| formula | case | theory | remark | lower bound of the atomic layer deposition temperature window, scanned over 50–400 °C [°C] |
|---|---|---|---|---|
| plasma-free ALD of Ru on Ru(0001) with cyclopentadienyl(ethyl)ruthenium dicarbonyl pulsed first, O2 second and H2 third | doses: 10 Pa for 2 s then 100 Pa for 10 s then 100 Pa for 10 s, with 5 s purges | a mean-field microkinetic model on RPBE//rev-vdW-DF2 (worse than guessing on published processes) | this model missed its lab check; the model has no sink for the precursor's carbon, so any that stays limits growth | 200 |
| thermal ALD of Ir on Ir(111) using Ir(EtCp)(CHD) and H2O | doses: 10 Pa for 2 s then 100 Pa for 10 s, with 5 s purges, chd: 1,3-cyclohexadiene | a mean-field microkinetic model on r²SCAN+rVV10//rev-vdW-DF2 (worse than guessing on published processes) | this model missed its lab check; the model has no sink for the precursor's carbon, so any that stays limits growth | 325 |
| CpRh(η4-C4H6)/H2 thermal ALD process for Rh on Rh(211) | doses: 10 Pa for 2 s then 100 Pa for 10 s, with 5 s purges | a mean-field microkinetic model on r²SCAN+rVV10//rev-vdW-DF2 (worse than guessing on published processes) | this model missed its lab check; every site acts as a step edge in the model; the precursor already loosens a ligand as it lands; the model has no sink for the precursor's carbon, so any that stays limits growth; the slab's lower magnetic state isn't used; the window has gaps | 50 |